CaYON (P4/mmm)
functional: HSE06
computed minimum vertical gap between the valence and conduction bands: 1.75 eV